DFT results

Within r²SCAN, orthorhombic PdCuSe2 in Pmna is found to have a single-crystal elastic constant C44 of 43.4 GPa, a single-crystal elastic constant C55 of 1.4 GPa and a single-crystal elastic constant C66 of -0.1 GPa.